Calculated properties

crystal & symmetry & system & method & remark & result \\
\hline
MgZn3O4 & Pmm2 & - & SCAN & - & m_e* 0.24 m₀ \\
Ag₃Ga₃TaY & P-4m2 & +0.5% biaxial strain in the (110) plane & r²SCAN & doubtful & D(E) averaged from about 0.2 eV below to about 0.2 eV above E_F 0.452 states/eV per atom \\
AsBiCaZn₂ & P3m1 & - & DFT-LDA & - & D(E) averaged from about 0.2 eV below to about 0.2 eV above E_F 0.069 states/eV per atom \\
B₂Ge₂Mg & Pnnm & - & MACE-MPA-0 (machine-learned potential) & - & softest optical mode frequency at q = 0 (negative if unstable) 69.94 cm⁻¹ \\
CrMoSe₆ & Pm & - & PBE+D3(BJ) & doubtful & D(E) averaged from about 0.2 eV below to about 0.2 eV above E_F 0.291 states/eV per atom \\
AuGa₂Zn₂ & Ccc2 & - & GGA-PBE & - & lattice parameter a 5.153 Å; b-axis length 12.09 Å; unit cell dimension c 5.826 Å; ρ_calc 8.552 g/cm^3; mean distance to the closest neighbouring atom 2.647 Å; distance from zinc to the closest atom in its first coordination shell 2.626 Å \\
GePtRuSi & P2₁ & - & GGA-PBE & - & computed bandgap energy 0.00 eV \\
AsCa₂RbSe & I-4m2 & - & r2SCAN0 & - & computed minimum vertical band gap 2.288 eV \\